formula & symmetry & system & functional & remark & result \\
\hline
gaseous Co(SiH3)(CO)4⁻ & - & doublet, anion of: tetracarbonyl(silyl)cobalt & ωB97X-D3(BJ) & - & widest angle at cobalt between Co–C and Co–Si bonds 174 degrees \\
appearance of O⁺ from gaseous MnOCl under electron impact (co-products: MnCl + 2 e⁻) & - & - & CCSD(T)//ωB97X-D3(BJ) & not checked against measurements & Eth (thermochemical, 0 K) 17.46 eV \\
monoclinic Ga2O3 & - & hydrogen–lithium defect pair (H_i–Li_Ga), charge +1, at a 4-fold site of Ga, Cs symmetry, local vibrational mode: the highest of 2 found about its light atoms, mainly a stretch of O-H & r2SCAN meta-GGA & further local modes may be missing & harmonic frequency shift on replacing the defect's hydrogen with deuterium -996.2 cm⁻¹; harmonic isotopic frequency ratio ω_H/ωD (D substituted for the H atom of the defect) 1.374; harmonic wavenumber shift Δν for ¹⁸O-for-¹⁶O substitution at one oxygen atom 0.97 Å from the defect's hydrogen -11.7 cm⁻¹ \\
InGaZnO4 in a low-density amorphous state at 5.24 g/cm³ & - & Ga atom (bonded to 4 O at 1.82 to 1.88 Å) (the lower in coupling of 2 such), pristine, quenched model 3 & LAK on r²SCAN geometries & such values missed their lab check; a learned potential made the glass & ⁷¹Ga NMR quadrupolar coupling parameter C_Q 14.3 MHz \\
amorphous oxide of In and Ga in the atomic ratio 3:1 & - & In atom (neighbours O at 2.08, 2.13, 2.18, 2.28, 2.29 and 2.30 Å; nearest metal In at 3.26 Å; 4.43 Å from the defect) at an O vacancy (charge +1; the missing O was bonded to 2 In and 2 Ga; nearest metals Ga at 1.8 Å, Ga at 2.2 Å, In at 2.5 Å, In at 2.6 Å and In at 3.6 Å) & HSE06 on r²SCAN geometries & not checked against measurements; a learned potential made the glass; it may ionize in a larger cell; this method's Ga and In couplings were 30 to 70% too small in two measured radicals; the isotropic part lacks core polarization; this form is never the stable one in HSE06 & Fermi contact term for ¹¹⁵In 85.0 MHz; principal value of A(¹¹⁵In) with the smallest magnitude 84.0 MHz; intermediate-magnitude principal value of the ¹¹⁵In hyperfine tensor 84.0 MHz; ¹¹⁵In A-tensor principal value (largest by absolute value) 88.0 MHz \\
diamond-cubic Ge & Fd-3m & interstitial O next to interstitial O, at the measured lattice, charge 0, Cs symmetry, atom: one of the defect's two O, with 2 Ge as neighbours & r2SCAN meta-GGA & - & Ge–O–Ge valence angle 120 degrees \\
H-terminated Si(110) surface, one H atop each top Si atom, after Br substitution of 9.6 H nm⁻² & - & reaction H(surface) + 1/2 Br2(g) → Br(surface) + 1/2 H2(g), 1.25 nm² slab cell & RPBE//r²SCAN+rVV10 & r2SCAN+rVV10 missed its lab check on metals; a rebuilt layer, which a real surface needn't reach & avg. reaction energy, zero to current coverage -0.74 eV \\
cubic BN & F-43m & Sb replacing B at the coherent twin interface with (111) twin plane, rotation-type twin, total supercell charge 0 & r2SCAN meta-GGA & - & net atomic charge of Sb from Bader analysis, site nearest the fault plane 1.88 e; dNN(Sb), site closest to fault plane 1.938 Å; net atomic charge of Sb from Bader analysis, far from the fault 1.92 e; nearest-neighbor distance of Sb far from the fault 1.925 Å; relaxation volume Ω_rel in the bulk-like region distant from the fault 18.3 Å³ \\
one gold atom on an unsupported 1H-phase MoS2 monolayer with one sulfur vacancy on the upper side & - & - & rev-vdW-DF2 on r²SCAN+rVV10 geometries & the same calculation in r2SCAN+rVV10 missed its lab check & E_bind at the most favourable binding site, free-atom reference, positive when bound 2.87 eV; energy at the penetration transition state, referenced to the free atom 3.04 eV; energy of the most strongly bound site measured from the adatom state on the pristine sheet -1.97 eV; energy change from an adatom on the pristine sheet to the transition state for crossing the sheet 3.94 eV \\
surface reaction CCHCHC(a) → CHCHC(a) + C(a) over Al-terminated CuAl2(001) (θ phase) & - & - & harmonic transition-state theory on rev-vdW-DF2 & this method missed its lab check on barriers & log10(k1/s⁻¹), forward step, T = 200 °C 0.8; log10(k1/s⁻¹), forward step, T = 300 °C 3.0; log10(k1/s⁻¹), forward step, T = 400 °C 4.5; log10(k_rev/s⁻¹) at 300 °C, per site at unit coverages 4.6 \\
interstitial H in amorphous Ga-Zn oxide (Ga:Zn = 5:1) & - & 174-atom sample no. 4, Fermi level at the conduction band minimum, against ½H2 & HSE06 (relaxed in HSE06) & a learned potential made the glass; not checked against measurements & minimum formation energy among the sites for charge +1 -0.44 eV; minimum formation energy across sites in the -1 charge state, excluding non-hydride configurations at -1 0.23 eV \\
ZrSiO4 & I41/amd & Mg on Zr's site & DD-RSH-CAM & this charge state isn't settled & Mg–O nearest-neighbour bond length for charge +2 1.86 Å; Mg off-site displacement, q = +2 0.55 Å; Mg–O nearest-neighbour bond length for charge +1 1.87 Å; Mg off-site displacement, q = +1 0.41 Å; Mg–O nearest-neighbour bond length for charge 0 2.01 Å; Mg off-site displacement, q = 0 0.34 Å \\
Ru(cyclo[CCHCHCHCHCH]) adsorbed on Al-terminated RuAl(100) & - & - & RPBE//rev-vdW-DF2 & the same calculation in rev-vdW-DF2 missed its lab check & formation energy with Ru(s), CH4(g) and H2(g) as reference states 8.05 eV \\
an isolated pair of neutral B and Ne atoms & - & lowest electronic state found, positive if the Ne end is positive & scalar-relativistic r²SCAN & - & μ(R = 0.25 Å) -1.10 D; μ(R = 0.3 Å) -1.11 D; μ(R = 0.35 Å) -1.57 D; μ(R = 0.4 Å) -2.83 D; μ(R = 0.45 Å) -3.04 D; μ(R = 0.5 Å) -3.16 D \\
gaseous SiH2(CF3) & - & name: dihydrido(trifluoromethyl)silicon & ωB97X-D3(BJ) & - & silicon–hydrogen distance (centre to ligand) 1.482 Å; Si–C separation 1.937 Å; smallest C–Si–H bond angle 107 degrees; widest angle at silicon between Si–C and Si–H bonds 108 degrees; hydrogen–silicon–hydrogen angle 113 degrees \\
the reaction CH3CH(CH3)NC* → CH3CH(CH2)NC* + H* on Ni(111) & - & - & harmonic transition-state theory on rev-vdW-DF2 & this method missed its lab check on barriers & log10(k1/s⁻¹), forward step, T = 200 °C 4.0; log10(k1/s⁻¹), forward step, T = 300 °C 5.4; log10(k1/s⁻¹), forward step, T = 400 °C 6.5; log10(k_rev/s⁻¹) at 300 °C, per site at unit coverages 8.5 \\